Simulation summary

- planar-constrained hexagonal h-Al₀.₇₅Sc₀.₂₅N with 2.08% of the cations replaced by Mg and 2.08% by Zr, stress-free, one quasi-random Al34Sc12ZrMgN48 cell: HSE06 on r²SCAN+rVV10 geometries (remark: this method missed its lab check) calculated band gap (counting any defect levels) 3.05 eV
- Hf₀.₅Zr₀.₅O₂ in the tetragonal P42/nmc phase with 12.5% scandium and 6.25% molybdenum substitution on the cation sublattice, stress-free, one quasi-random Hf13Zr13Sc4Mo2O64 cell: LDA (remark: not checked against measurements) calculated band gap (counting any defect levels) 2.27 eV
- Li-doped Zn₀.₆₇Mg₀.₃₃O in the planar-constrained layered hexagonal phase (4.17% cation substitution, compensating vacancies at 2.08% of O sites), stress-free, one quasi-random Zn30Mg16Li2O47 cell: PBEsol (remark: the same calculation in HSE06 missed its lab check) calculated band gap (counting any defect levels) 1.23 eV
- GaN (wurtzite), Ca content 8.33% and Hf content 8.33% of cation sites, (0001) film at +2% biaxial strain, one quasi-random Ga40Ca4Hf4N48 cell, lowest unconstrained path found for polarization reversal in 48 formula units: HSE06 on r²SCAN+rVV10 geometries calculated band gap (at the transition state) 2.66 eV
- antipolar ZrO₂ (orthorhombic, Pbca, No. 61) with site occupancies of 12.5% V (cation) and 6.25% N (anion), stress-free, one quasi-random Zr28V4O60N4 cell: r²SCAN+rVV10 (remark: not checked against measurements) calculated band gap (counting any defect levels) 2.37 eV
- orthorhombic antipolar polymorph of Hf₀.₅Zr₀.₅O₂ with Pbca symmetry, clamped to the polar phase's (011) plane at 0% biaxial strain, in its own lowest orientation, one quasi-random Hf16Zr16O64 cell: LDA (remark: not checked against measurements) calculated band gap 3.99 eV
- Mg-doped rocksalt AlN with 6.25% cation substitution and charge-compensating vacancies on 2.08% of the nitrogen sites, stress-free, one quasi-random Al45Mg3N47 cell: LDA (remark: the same calculation in HSE06 missed its lab check) calculated band gap (counting any defect levels) 0.92 eV
- m-phase HfO₂ (P21/c) containing aluminum at 9.38% and vanadium at 9.38% of all cations, stress-free, one quasi-random Hf26Al3V3O64 cell: HSE06 (remark: not checked against measurements) calculated band gap (counting any defect levels) 3.62 eV
- polar orthorhombic (Pca21) ZrO₂ with Eu on 12.5% of the cation sites and compensating vacancies on 3.12% of the O sites, stress-free, one quasi-random Zr28Eu4O62 cell: HSE06 (remark: not checked against measurements; a more distorted form of the stress-free polar phase is lower; 4f levels left out) calculated band gap (counting any defect levels) 5.12 eV
- polar orthorhombic (Pca21) ZrO₂ with La on 6.25% of the cation sites and compensating vacancies on 1.56% of the O sites, clamped to the polar phase's (001) plane at +2% biaxial strain, in its own lowest orientation, one quasi-random Zr30La2O63 cell: r²SCAN+rVV10 (remark: not checked against measurements) calculated band gap (counting any defect levels) 3.88 eV
- zinc blende AlN co-doped with 8.33% Be and 8.33% Si on the cation sites, stress-free, one quasi-random Al40Be4Si4N48 cell: HSE06 on r²SCAN+rVV10 geometries (remark: this method missed its lab check) calculated band gap (counting any defect levels) 3.97 eV
- La-substituted Pbca HfO₂ (antipolar orthorhombic), La/(all cations) = 12.5%, compensating O vacancy site fraction = 3.12%, clamped to the polar phase's (001) plane at +2% biaxial strain, in its own lowest orientation, one quasi-random Hf28La4O62 cell: HSE06 on r²SCAN+rVV10 geometries (remark: not checked against measurements) calculated band gap (counting any defect levels) 5.40 eV
- a (101) superlattice of rutile TiO2 and ZrO2, 2 and 2 cation planes in turn, stress-free, space group P21/c: LDA (remark: not checked against measurements) calculated band gap 2.23 eV
- monoclinic (P21/c) Hf0.5Zr0.5O2 with Mg on 6.25% of the cation sites and W on 6.25% of the cation sites, stress-free, one quasi-random Hf14Zr14Mg2W2O64 cell: HSE06 on r²SCAN+rVV10 geometries (remark: not checked against measurements) calculated band gap (counting any defect levels) 3.86 eV
- In-substituted Pbca ZrO₂ (antipolar orthorhombic), In/(all cations) = 6.25%, compensating O vacancy site fraction = 1.56%, clamped to the polar phase's (111) plane at +2% biaxial strain, in its own lowest orientation, one quasi-random Zr30In2O63 cell: LDA (remark: not checked against measurements) calculated band gap (counting any defect levels) 3.44 eV
- Ca/Ta co-substituted Pca2₁ HfO₂ (Ca on 3.12% of cation sites, Ta on 6.25% of cation sites), stress-free, one quasi-random Hf29Ta2CaO64 cell: HSE06 (remark: not checked against measurements) calculated band gap (counting any defect levels) 5.38 eV
- (110) 180° domain wall in orthorhombic Pca21 HfO₂, with the tetragonal pattern reversed and the polar layers shifted by half a cell: HSE06 on r²SCAN+rVV10 geometries (remark: not checked against measurements) calculated band gap (of a single domain, on the supercell's k-mesh) 6.13 eV, calculated band gap (with the walls, on the supercell's k-mesh) 5.48 eV, valence band edge relative to a single domain's 0.26 eV, conduction band edge relative to a single domain's -0.39 eV
- orthorhombic antipolar polymorph of ZrO₂ with Pbca symmetry, clamped to the polar phase's (101) plane at -1% biaxial strain, in its own lowest orientation: HSE06 on r²SCAN+rVV10 geometries (remark: not checked against measurements) calculated band gap 5.50 eV
- Se-doped layered hexagonal ZnO, held flat, with Se on 4.17% of anion sites, stress-free, Zn48O46Se2 cell: HSE06 on r²SCAN+rVV10 geometries (remark: this method missed its lab check) calculated band gap (counting any defect levels) 2.17 eV
- planar-constrained hexagonal h-GaN with 16.7% of the cations replaced by Ca and 16.7% by Si, clamped to the wurtzite phase's (0001) plane at +2% biaxial strain, one quasi-random Ga32Ca8Si8N48 cell: LDA (remark: the same calculation in HSE06 missed its lab check) calculated band gap (counting any defect levels) 1.35 eV
- magnesium and niobium co-doped o-HfO₂ (Pbcn), dopant contents 3.12% Mg and 6.25% Nb of cation sites, stress-free, one quasi-random Hf29Nb2MgO64 cell: HSE06 on r²SCAN+rVV10 geometries (remark: not checked against measurements) calculated band gap (counting any defect levels) 5.08 eV
- GaN (wurtzite), Be content 8.33% and Zr content 8.33% of cation sites, stress-free, one quasi-random Ga40Be4Zr4N48 cell: HSE06 on r²SCAN+rVV10 geometries (remark: this method missed its lab check) calculated band gap (counting any defect levels) 3.24 eV
- layered hexagonal (held flat) AlN with Zn on 16.7% of the cation sites and Ti on 16.7% of the cation sites, clamped to the wurtzite phase's (0001) plane at +3% biaxial strain, one quasi-random Al32Zn8Ti8N48 cell: PBEsol (remark: the same calculation in HSE06 missed its lab check) calculated band gap (counting any defect levels) 0.16 eV
- column-ordered wurtzite AlN with dopants occupying complete c-axis columns (Mg on 12.5% and Hf on 12.5% of all cation sites), stress-free, Al36Mg6Hf6N48 cell, uniform polarization reversal through the layered hexagonal structure: HSE06 on r²SCAN+rVV10 geometries calculated band gap (at the transition state) 3.40 eV